Simulation summary

bare TiN(100) surface, tricarbonyl(cycloheptatriene)molybdenum adsorbed on a full inhibitor layer of ethanol (bound by EtOH → C2H5O* + ½ H2; 6.7 per nm²), less one molecule per cell,, 10 Pa gas pressure, 1.78 nm² cell
functional: transition-state theory on optB88-vdW//r²SCAN+rVV10
remark: not checked against measurements; with estimated vibrations
log10 θeq of the intact molecule at 250 °C, neglecting reactions: -6.9

amorphous HfO2 with 6.7 OH per 100 Å² of surface, reaction O-H* + HfCpCl3 → O-Hf(C5H5)Cl2* + HCl (HfCpCl3 = trichloro(cyclopentadienyl)hafnium) at a full inhibitor layer of butanethiol (bound by BuSH + OH* → C4H9S* + H2O; 3.3 per nm²), supercell area of 1.19 nm²
functional: ωB97M-V//r²SCAN+rVV10
remark: not checked against measurements; one patch of a glass that a learned potential made
reaction energy including product desorption, relative to the separated reactants: -0.58 eV

methylated amorphous SiO2 with 2.8 Si-CH3/nm² and 1.4 OH/nm² (model of SiOCH), reaction CCTBA → Co2(CO)5(C6H10)* + CO (CCTBA = dicobalt hexacarbonyl tert-butylacetylene), supercell area of 1.45 nm²
functional: HSE06-D3(BJ)//r²SCAN+rVV10
remark: r2SCAN+rVV10 missed its lab check on barriers; from a constrained structure, not a true saddle; one patch of a glass that a learned potential made; the slab may have a lower form
surface reaction barrier starting from the adsorbed state: 1.35 eV
TS energy relative to separated reactants: 0.50 eV

bare Ru(0001), reaction Si(NCO)4 → Si(NCO)3* + NCO* at a full inhibitor layer of (dimethylamino)trimethylsilane (bound by SiMe3(NMe2) → SiC5H14N* + ½ H2; 1.9 per nm²), less one molecule per cell,, 1.57 nm² cell
functional: rev-vdW-DF2//r²SCAN+rVV10
remark: not checked against measurements
reaction energy to the adsorbed products, relative to the separated reactants: -2.20 eV

bare (110) face of tungsten, reaction Hf(NMe2)4 → C8H23HfN4* + H* (by C-H scission; Hf(NMe2)4 = tetrakis(dimethylamido)hafnium) at a full inhibitor layer of benzenethiol (bound by PhSH → C6H5S* + ½ H2; 2.0 per nm²), less one molecule per cell,, supercell area of 1.48 nm²
functional: r²SCAN+rVV10
remark: not checked against measurements
TS energy relative to separated reactants: -1.98 eV
surface reaction barrier starting from the adsorbed state: 0.36 eV
change in transition-state energy on inhibition, inhibited minus uninhibited, most favourable site on each surface: 1.64 eV
reaction energy to the adsorbed products, relative to the separated reactants: -2.70 eV

bare (111) face of copper, reaction [CH3O3S]* + Ru(tmm)(CO)3 → [CH3O3S]Ru(tmm)(CO)2* + CO (Ru(tmm)(CO)3 = tricarbonyl(trimethylenemethane)ruthenium) at a full inhibitor layer of methanesulfonic acid (bound by MeSO3H → CH3SO3* + ½ H2; 5.4 per nm²), 10 Pa gas pressure, 1.48 nm² cell
functional: transition-state theory on optB88-vdW//r²SCAN+rVV10
remark: not checked against measurements; an unconfirmed saddle; the reference layer relaxed to a lower form; with estimated vibrations
lg(k/s⁻¹) for the reaction starting from the adsorbed state, 250 °C: -4.7
log10 of the reactive sticking probability at 250 °C: -17.6